Computed values

r²SCAN+rVV10 run on interface between Zn (0001) and polar orthorhombic hafnia-type ZrO2 (210) finished: interlayer distance at the interface = 2.18 angstrom
r²SCAN+rVV10 run on interface between Al (111) and ε-TaN-type TaN (11−20) finished: interlayer distance at the interface = 1.92 angstrom
r²SCAN+rVV10 run on Au(111) on N-ended Ti3AlN(111) (antiperovskite structure) finished: interlayer distance at the interface = 1.82 angstrom
r²SCAN+rVV10 run on Ir(001) on Si-ended La2SiO5(010) (X1 oxyorthosilicate structure) finished: interlayer distance at the interface = 1.98 angstrom
r²SCAN+rVV10 run on interface between TiAl (101) and PtCoO2 (01−12) finished: interlayer distance at the interface = 1.60 angstrom
r²SCAN+rVV10 run on interface between Ba (110) and YOF (0001) finished: interlayer distance at the interface = 2.63 angstrom
r²SCAN+rVV10 run on interface between CuZn (110) and bixbyite-type In2O3 (110) finished: interlayer distance at the interface = 2.05 angstrom
r²SCAN+rVV10 run on interface between Ta (110) and LiNbO3 (11−20) finished: interlayer distance at the interface = 1.06 angstrom
r²SCAN+rVV10 run on interface between Fe (110) and Nb2O5 (111) finished: interlayer distance at the interface = 1.41 angstrom
r²SCAN+rVV10 run on Ru(0001) on Hf-ended SrHfO3(010) (orthorhombic perovskite structure) finished: interlayer distance at the interface = 2.09 angstrom
r²SCAN+rVV10 run on interface between RuAl (110) and BeO (10−10) finished: interlayer distance at the interface = 2.26 angstrom
r²SCAN+rVV10 run on interface between Fe (110) and rutile-type SiO2 (100) finished: interlayer distance at the interface = 1.90 angstrom
r²SCAN+rVV10 run on interface between Au (111) and Pb-ended PbTiO3 (100) finished: interlayer distance at the interface = 2.88 angstrom
r²SCAN+rVV10 run on Ir(001) on AlN(10−10) (wurtzite structure) finished: interlayer distance at the interface = 1.96 angstrom
r²SCAN+rVV10 run on interface between Cr (110) and PbF2 (110) finished: interlayer distance at the interface = 1.42 angstrom
r²SCAN+rVV10 run on interface between RuAl (110) and LaPO4 (001) finished: interlayer distance at the interface = 1.93 angstrom
r²SCAN+rVV10 run on interface between Pt (111) and rutile-type SiO2 (100) finished: interlayer distance at the interface = 2.89 angstrom
r²SCAN+rVV10 run on interface between NiAl (110) and tetragonal zirconia-type ZrO2 (101) finished: interlayer distance at the interface = 1.66 angstrom
r²SCAN+rVV10 run on interface between Fe (110) and SrO (001) finished: interlayer distance at the interface = 2.54 angstrom
r²SCAN+rVV10 run on interface between Pt (111) and AlN (10−10) finished: interlayer distance at the interface = 2.17 angstrom
r²SCAN+rVV10 run on Os(0001) on Ta3N5(110) (pseudobrookite structure) finished: interlayer distance at the interface = 1.51 angstrom
r²SCAN+rVV10 run on interface between Pt (111) and SrMoO4 (112) finished: interlayer distance at the interface = 1.92 angstrom
r²SCAN+rVV10 run on interface between Ti (0001) and Ga-ended Ti2GaC (0001) finished: interlayer distance at the interface = 2.19 angstrom
r²SCAN+rVV10 run on interface between Rh (111) and tungsten carbide-type TaN (10−10) finished: interlayer distance at the interface = 2.02 angstrom